At the hybrid DFT (HSE06) level, orthorhombic Mn₂CaO₃ (Cmmm, No. 65) shows a net moment of 1.52 μB per atom. At the DFT (r2SCAN) level, Rb2CrCl2Br2 (I4/mmm) (spins alternating (101) planes) shows a net moment of 0.00 μB per atom. At the DFT (PBEsol) level, cubic MnY₂S₄ (Fd3̄m, No. 227) (+3% strain applied along the [001] axis) shows a net moment of 0.71 μB per atom. According to DFT (PBEsol), tetragonal AlFe₂Ti (P4/mmm, No. 123) (-2.25% isotropic strain within the (100) plane) has a net moment of 0.14 μB per atom. When unstrained AlFe2Ti (phase not stated) is measured, the saturation moment per atom is 0.0275 μB (4.2 K). According to AM05, orthorhombic Ni₂Co₃IrTa₂ (Cmmm, No. 65) has a net moment of 0.18 μB per atom. At the DFT (r2SCAN) level, tetragonal Ni₁₀RhCo (I4/mmm, No. 139) shows a net moment of 0.87 μB per atom. According to DFT (r2SCAN), orthorhombic Ga₃Co₅ (Cmmm, No. 65) has a net moment of 0.76 μB per atom. At the DFT (r2SCAN) level, Fe3Si2 (R-3m) shows a net moment of 1.24 μB per atom.